Computed values

PBEsol predicts that In2GaSb3 [Imm2] has a formation energy of -0.1 eV per atom.
WC predicts that Ba2HfRuO6 [P4/mmm] (+1.6% (001) biaxial strain) (remark: not the ground state) has a density of states within about 0.2 eV of the Fermi level of 0.373 states/eV per atom, a spin polarisation near the Fermi level of -18.48 % and a largest spin moment on one atom of 1.138 μB.
r2SCAN predicts that Sn3SiGe4 [P3m1] (-1.5% (11-20) biaxial strain) (remark: doubtful) has an energy relative to the unstrained cell of 3.653 meV/atom.
LDA predicts that Ta2Nb3C5 [R-3m] (at the lattice parameters of Ta2Nb3N5) has a computed band gap of 0.0 eV.
PBEsol gives HfTaMoSi6 [P2] a volume of 14 Å³ per atom.
PBEsol gives Co5Pt2Cu [P3m1] ((0001)-plane biaxial strain: +1.5%, cell clamped out of plane) a magnetic moment of 1.1 μB per atom.
PBE predicts that ilmenite SnTiO3 (remark: doubtful: it includes the strain energy of another functional's geometry) has a formation energy of -2.3 eV per atom.
r2SCAN gives NaReO4 [I41/a] an elastic Debye temperature of 236.7 K.
LDA predicts that LiGa [Fd-3m] has a computed band gap of 0.0 eV.
PBE gives hexagonal BN ((0001)-plane biaxial strain: +2%, cell clamped out of plane) (remark: doubtful) a hole mass (harmonic mean over directions) of 0.927 m_e.
PBE+D3(BJ) predicts that CaMg3H8 [Immm] (external pressure of 6 GPa) has a volume of 10 Å³ per atom.
PBE gives Li2TaNbO6 [R3] (+2% uniaxial strain along [0001]) a volume of 11 Å³ per atom.
RPBE gives Mn2BiBr [P3m1] a magnetic moment of 0.0 μB per atom.
PBE predicts that LiCuFBr [P3m1] has a computed band gap of 0.3 eV.
LDA gives Ga2SeS [P-6m2] a shear modulus (Hill average) of 20.66 GPa, a Young's modulus (Hill average) of 51.80 GPa, an elastic constant C11 of 112.5 GPa, an elastic constant C12 of 31.19 GPa and an elastic constant C13 of 12.72 GPa.
LDA gives CdZnO2 [P-4m2] (-0.75% uniaxial strain along [100]) a volume of 13 Å³ per atom.